Simulation summary

compound; space group; case; functional; remark; result
monoclinic SnSi2Ge3; Cm, No. 8; germanium-site phosphorus (site 6 of 6), site fraction 1/18; DFT-PBE; doubtful: it includes the strain energy of another functional's geometry; energy of substitution 0.5 eV
CoNi3Si4; R3; -; DFT-PBE; -; "a 6.356 Å; lattice constant c 7.740 Å"